## Ho-doped tetragonal (P42/nmc) HfO₂ with Ho on 18.8% of cation sites and compensating vacancies on 4.69% of O sites, stress-free, one quasi-random Hf26Ho6O61 cell
r2SCAN+rVV10 results
remark: the tetragonal cell is distorted, and is tetragonal only on average; nearer to cubic than to tetragonal
mean Bader charge of Ho: 2.22 e
mean Bader charge of Hf: 2.73 e
mean Bader charge of O: -1.38 e